crystal	space group	case	functional	remark	result
tetragonal Nb₄CrFe₃	No. 123	-	PBEsol	-	average DOS within approximately ±0.2 eV of the Fermi level 0.851 states/eV per atom; DOS spin polarization near EF 47.06 %; largest on-site spin moment 1.179 Bohr magnetons
monoclinic Co₆Rh	No. 12	-	r²SCAN	-	average DOS within approximately ±0.2 eV of the Fermi level 0.769 states/eV per atom; DOS spin polarization near EF -64.56 %; largest on-site spin moment 1.989 Bohr magnetons
trigonal HfW₂Se₄Te₂	No. 156	-	rVV10	-	average DOS within approximately ±0.2 eV of the Fermi level 0.388 states/eV per atom
trigonal WMo₅N₃	No. 156	-	optB86b-vdW	-	average DOS within approximately ±0.2 eV of the Fermi level 0.560 states/eV per atom
tetragonal Rh₄Cu₂In₂BC	No. 139	sheared by +4.5% between the [110] and [001] axes	r²SCAN	-	average DOS within approximately ±0.2 eV of the Fermi level 0.303 states/eV per atom; E_strained − E_unstrained 2.341 meV per atom; τ_shear 1.337 GPa
BaAu	Pnma	-	WC	-	average DOS within approximately ±0.2 eV of the Fermi level 0.637 states/eV per atom
trigonal FeCoIn	No. 156	-	PBEsol	-	average DOS within approximately ±0.2 eV of the Fermi level 0.929 states/eV per atom; DOS spin polarization near EF -47.34 %; largest on-site spin moment 2.658 Bohr magnetons
Zr3TiSb4	P3m1	-	PBEsol	-	average DOS within approximately ±0.2 eV of the Fermi level 0.437 states/eV per atom; polycrystalline shear modulus in the Voigt-Reuss-Hill approximation 48.14 GPa; E_VRH 124.7 GPa; stiffness matrix element C11 134.0 GPa; stiffness matrix element C12 75.94 GPa; stiffness matrix element C13 86.61 GPa
tetragonal Ag₂F₃	No. 123	-	r²SCAN	-	average DOS within approximately ±0.2 eV of the Fermi level 0.405 states/eV per atom; ΔE (vs. R3̄c phase) 73.30 meV per atom
tetragonal La₂Au₃Al₄Ge	No. 115	[100] axis strained uniaxially by -3%	HSE12+SOC	-	average DOS within approximately ±0.2 eV of the Fermi level 0.290 states/eV per atom
Ta3WC4	Pm-3m	-	optB88-vdW	-	average DOS within approximately ±0.2 eV of the Fermi level 0.365 states/eV per atom
trigonal ZnHg₂SSe₂	No. 156	at 6 gigapascals	PBEsol+D3(BJ)	-	average DOS within approximately ±0.2 eV of the Fermi level 0.405 states/eV per atom
trigonal VWCN	No. 156	same cell size and shape as NbWCN	PBEsol	-	average DOS within approximately ±0.2 eV of the Fermi level 0.639 states/eV per atom
cubic UPt₄Sn	No. 216	-	PBEsol+SOC	-	average DOS within approximately ±0.2 eV of the Fermi level 1.473 states/eV per atom; largest on-site spin moment 1.510 Bohr magnetons; largest orbital moment magnitude on any atom 2.135 Bohr magnetons
orthorhombic Zr₂CoNi	No. 38	[001] axis strained uniaxially by -1%	PBEsol	-	average DOS within approximately ±0.2 eV of the Fermi level 0.831 states/eV per atom; mean Fermi velocity ⟨vF⟩ 3.107 10⁵ m/s; E_strained − E_unstrained 0.332 meV per atom; σ_uniaxial (tensile > 0) -0.687 GPa
hexagonal SrAgSn	No. 187	-	r²SCAN	-	average DOS within approximately ±0.2 eV of the Fermi level 0.257 states/eV per atom
hexagonal Ag₃InSn₂	No. 191	-	WC	-	average DOS within approximately ±0.2 eV of the Fermi level 0.349 states/eV per atom
monoclinic NiAg₂CuO₄	No. 10	ε_biax = +0.5% in the (001) plane	PBEsol	-	average DOS within approximately ±0.2 eV of the Fermi level 0.551 states/eV per atom; DOS spin polarization near EF -20.24 %; largest on-site spin moment 0.465 Bohr magnetons
orthorhombic PtHg₄Cu₃	No. 47	-	rVV10	-	average DOS within approximately ±0.2 eV of the Fermi level 0.295 states/eV per atom
Ba2Li6In	P-3m1	+1.5% uniaxial strain along [0001]	r2SCAN+D3(BJ)-ATM	doubtful: the k-mesh, or the interpolation on it, may be too coarse	average DOS within approximately ±0.2 eV of the Fermi level 0.520 states/eV per atom
tetragonal V₂B	No. 140	-	rev-vdW-DF2	-	average DOS within approximately ±0.2 eV of the Fermi level 0.630 states/eV per atom
tetragonal TiMnPd₆	No. 123	-	PBEsol	-	average DOS within approximately ±0.2 eV of the Fermi level 0.738 states/eV per atom; DOS spin polarization near EF 19.05 %; largest on-site spin moment 3.845 Bohr magnetons; E_MAE (easy axis > 0) -0.011 meV per atom; Ku -0.123 MJ/m³; local orbital moment on the most magnetic species 0.011 Bohr magnetons
trigonal Ni₂In₃	No. 164	[112̄0] axis strained uniaxially by +1.5%	HSE06	-	average DOS within approximately ±0.2 eV of the Fermi level 0.263 states/eV per atom
BaSr2Hg4	Immm	-4.5% biaxial strain in the (001) plane	r²SCAN	-	average DOS within approximately ±0.2 eV of the Fermi level 0.681 states/eV per atom; E_strained − E_unstrained 17.22 meV per atom; average in-plane stress (σxx + σyy)/2 (tensile > 0) -1.902 GPa